Crystal, Symmetry, System, Method, Remark, Result
tetragonal KAgF4, I4/mcm, "neutral vacant silver site (Va_Ag), 24-atom simulation cell", hybrid DFT (HSE06), -, calculated energy separation between the highest filled and lowest empty states 1.357 eV; net μ_spin per cell 3 μ_B; largest single-site spin moment (m_max) 0.604 μ_B
tetragonal CdZn2SeTe2, I-4m2, "(100)-oriented surface, film thickness 10.7 Å", DFT (r2SCAN), -, E_surf 0.29 J/m^2
cubic Yb4Os7Ge6, Im-3m, "neutral boron in an interstitial position (B_i), 34-atom simulation cell", DFT (PBEsol), -, "near-Fermi-level density of states (DOS, window half-width ≈ 0.4 eV) 1.800 states/eV per atom"
YbCoIn5, P4/mmm, "neutral Co interstitial, 28-atom cell", DFT (r2SCAN), "doubtful: the average over energy may be far from the value at the Fermi level itself, and can even change the other way", "near-Fermi-level density of states (DOS, window half-width ≈ 0.4 eV) 1.239 states/eV per atom"
monoclinic Pb3Hg3SeTe4S, Cm, -, DFT (PBEsol), -, formation energy per atom -0.17 eV per atom
monoclinic Hf2Nb3C5, C2/m, "titanium incorporated on the niobium sublattice (Ti_Nb) (site 1 of 2), sublattice concentration 1/9", DFT (r2SCAN), -, substitution energy -0.59 eV
tetragonal Sn2HgBi2, P4/mbm, "(100)-oriented surface, film thickness 12.9 Å", DFT (PBEsol), doubtful, electron work function 4.07 eV
monoclinic K2TiS3, C2/c, "neutral vacant titanium site (Va_Ti), 24-atom simulation cell", DFT (r2SCAN), -, average outward displacement of the defect's nearest neighbors -0.312 Å; max. displacement of host atoms 1.040 Å